Calculated properties

A complex of substitutional Si on the B site and substitutional C on the B site in hexagonal BN (at the measured lattice, charge +1, C1 symmetry, atom: the defect's C, with 3 N as neighbours) was studied in GGA-PBEsol, where its Einstein frequency along the stiffest axis (all other atoms fixed) equals 1247 cm-1.

Within PBEsol at r2SCAN's lattice, a complex of a C vacancy and substitutional S on the C site in 4H-SiC [P6$_3$mc] (4H polytype, charge +1, Cs symmetry, atom: the defect's S, with 4 Si as neighbours) is found to have an Einstein frequency along the stiffest axis (all other atoms fixed) of 406 cm-1.

A complex of a H interstitial and substitutional Mo on the W site in 2H-WSe$_2$ (2H polytype, at the measured lattice, charge 0, C2v symmetry, atom: the defect's H, with 2 W and 1 Mo as neighbours) was studied in r2SCAN meta-GGA, where its Einstein frequency along the stiffest axis (all other atoms fixed) equals 1324 cm-1, its Einstein-oscillator wavenumber ν̃_E for one atom vibrating along its second-stiffest axis in an otherwise rigid lattice equals 1116 cm-1 and its single-atom vibrational frequency in the softest direction with all other atoms frozen equals 855 cm-1.

Within PBEsol at r2SCAN's lattice, a complex of substitutional Ti on the Al site and substitutional C on the N site in AlN (charge -1, Cs symmetry, atom: the defect's C, with 3 Al and 1 Ti as neighbours) is found to have an Einstein frequency along the stiffest axis (all other atoms fixed) of 758 cm-1.

Within r2SCAN meta-GGA, a complex of substitutional N on the O site and substitutional N on the O site in rutile GeO$_2$ (charge -1, C1 symmetry, atom: the defect's N with the shorter distance to its nearest Ge, with 3 Ge as neighbours) is found to have an Einstein frequency along the stiffest axis (all other atoms fixed) of 893 cm-1, an Einstein-oscillator wavenumber ν̃_E for one atom vibrating along its second-stiffest axis in an otherwise rigid lattice of 739 cm-1 and a single-atom vibrational frequency in the softest direction with all other atoms frozen of 387 cm-1.

A complex of substitutional Si on the Hf site and substitutional F on the O site in ordered Hf$_{0.5}$Zr$_{0.5}$O$_2$ [Pc] (polar orthorhombic phase, Hf and Zr in alternate (001) planes, charge -1, at a 4-fold site of O, C1 symmetry, atom: the defect's Si, with 3 O as neighbours) was studied in r2SCAN meta-GGA, where its Einstein frequency along the stiffest axis (all other atoms fixed) equals 456 cm-1, its Einstein-oscillator wavenumber ν̃_E for one atom vibrating along its second-stiffest axis in an otherwise rigid lattice equals 402 cm-1 and its single-atom vibrational frequency in the softest direction with all other atoms frozen equals 359 cm-1.

Within r2SCAN meta-GGA, a complex of substitutional As and substitutional Al in Ge (at the measured lattice, charge 0, C3v symmetry, atom: the defect's Al, with 3 Ge and 1 As as neighbours) is found to have an Einstein frequency along the stiffest axis (all other atoms fixed) of 341 cm-1, an Einstein-oscillator wavenumber ν̃_E for one atom vibrating along its second-stiffest axis in an otherwise rigid lattice of 340 cm-1 and a single-atom vibrational frequency in the softest direction with all other atoms frozen of 309 cm-1.

Within r2SCAN meta-GGA, a complex of a H interstitial and substitutional Re on the Mo site in molybdenite (MoS$_2$) [P6$_3$/mmc] (2H polytype, at the measured lattice, charge 0, Cs symmetry, atom: the defect's H, with 1 S as neighbours) is found to have an Einstein frequency along the stiffest axis (all other atoms fixed) of 2152 cm-1, an Einstein-oscillator wavenumber ν̃_E for one atom vibrating along its second-stiffest axis in an otherwise rigid lattice of 829 cm-1 and a single-atom vibrational frequency in the softest direction with all other atoms frozen of 709 cm-1.

Within r2SCAN meta-GGA, a complex of a H interstitial and substitutional N on the O site in rutile SnO$_2$ [P4$_2$/mnm] (charge 0, Cs symmetry, atom: the defect's H, with 1 N as neighbours) is found to have an Einstein frequency along the stiffest axis (all other atoms fixed) of 3266 cm-1, an Einstein-oscillator wavenumber ν̃_E for one atom vibrating along its second-stiffest axis in an otherwise rigid lattice of 1202 cm-1 and a single-atom vibrational frequency in the softest direction with all other atoms frozen of 924 cm-1.

A complex of a H interstitial and substitutional In on the Cd site in CdTe (charge 0, C3v symmetry, atom: the defect's H, with 1 In as neighbours) was studied in r2SCAN meta-GGA, where its Einstein frequency along the stiffest axis (all other atoms fixed) equals 1598 cm-1, its Einstein-oscillator wavenumber ν̃_E for one atom vibrating along its second-stiffest axis in an otherwise rigid lattice equals 560 cm-1 and its single-atom vibrational frequency in the softest direction with all other atoms frozen equals 558 cm-1.

A complex of substitutional C on the Al site and substitutional C on the Al site in corundum (Al$_2$O$_3$) (charge +4, Ci symmetry, atom: one of the defect's two C, with 3 O as neighbours) was studied in r2SCAN meta-GGA, where its Einstein frequency along the stiffest axis (all other atoms fixed) equals 1299 cm-1, its Einstein-oscillator wavenumber ν̃_E for one atom vibrating along its second-stiffest axis in an otherwise rigid lattice equals 1155 cm-1 and its single-atom vibrational frequency in the softest direction with all other atoms frozen equals 739 cm-1.

Within r2SCAN meta-GGA, a complex of substitutional S on the As site and substitutional Mg on the Ga site in GaAs (charge 0, C3v symmetry, atom: the defect's Mg, with 1 S and 3 As as neighbours) is found to have an Einstein frequency along the stiffest axis (all other atoms fixed) of 289 cm-1, an Einstein-oscillator wavenumber ν̃_E for one atom vibrating along its second-stiffest axis in an otherwise rigid lattice of 289 cm-1 and a single-atom vibrational frequency in the softest direction with all other atoms frozen of 274 cm-1.

A complex of substitutional P on the N site and substitutional P on the N site in GaN (charge +2, Cs symmetry, atom: the defect's P, with 4 Ga and 1 P as neighbours) was studied in r2SCAN meta-GGA, where its Einstein frequency along the stiffest axis (all other atoms fixed) equals 428 cm-1, its Einstein-oscillator wavenumber ν̃_E for one atom vibrating along its second-stiffest axis in an otherwise rigid lattice equals 411 cm-1 and its single-atom vibrational frequency in the softest direction with all other atoms frozen equals 260 cm-1.

Within r2SCAN meta-GGA, substitutional Si on the Al site in AlAs (charge +1, Td symmetry, atom: the defect's Si, with 4 As as neighbours) is found to have an Einstein frequency along the stiffest axis (all other atoms fixed) of 344 cm-1, an Einstein-oscillator wavenumber ν̃_E for one atom vibrating along its second-stiffest axis in an otherwise rigid lattice of 344 cm-1, a single-atom vibrational frequency in the softest direction with all other atoms frozen of 344 cm-1 and a highest single-atom vibrational wavenumber in a 64-site cell with one k-point and all other atoms frozen of 346 cm-1.